| formula | symmetry | system | theory | remark | result |
|---|---|---|---|---|---|
| CoNi7 | Cmmm | - | MACE-MPA-0 (machine-learned potential) | - | formation energy 0.0 eV/atom |
| LaAgOSe | P4/nmm | +1% uniaxial strain along [001] | vdW-DF2 | - | lowest zone-center optical phonon frequency (negative if imaginary) 13.02 cm^-1 |
| RuIr5 | Cmmm | +3% biaxial strain in the (001) plane, other dimensions held | WC | - | theoretical band gap E_g 0.0 eV |
| Cs2RbGaF6 | C2/m | - | WC | doubtful: it includes the strain energy of another functional's geometry | formation energy -3.0 eV/atom |
| ordered VGe0.25Sn0.75 | Amm2 | - | DFT-PBEsol | without LO-TO splitting | highest-frequency Γ mode without LO–TO splitting 297 cm^-1 |
| HfCu3 | Pm-3m | - | rVV10 | - | theoretical band gap E_g 0.0 eV |
| AlBr2I | P-1 | at 2 GPa | DFT (LDA) | - | cell volume per atom 28 Å3/atom |
| Bi4Se3O4 | Amm2 | -2.4% biaxial strain in the (010) plane | DFT-HSE06 | without LO-TO splitting | highest-frequency Γ mode without LO–TO splitting 436 cm^-1 |